At the PBEsol level, Sr2HfMnO6 (P4/mmm) (remark: not the ground state; doubtful) shows a density of states within about 0.2 eV of the Fermi level of 0.148 states/eV per atom and a spin polarisation near the Fermi level of 88.92 %.

At the PET-MAD-S 1.6 (machine-learned potential) level, In$_{4}$ScAlN$_{6}$ (P3m1) shows a volume of 15 Å³/atom.

At the PBEsol level, MgCdHfGeO$_{6}$ (R3) shows a mean electron effective mass of 0.33 m_e.

At the PBEsol level, Zn$_{2}$Sc$_{3}$AlO$_{8}$ (R$\bar{3}$m) (lattice parameters set to Zn$_{2}$Ga$_{3}$AlO$_{8}$ values) shows a mean distance to the nearest neighbour of 1.928 Å and a mean distance from the Sc site to its 6 nearest neighbours of 2.033 Å.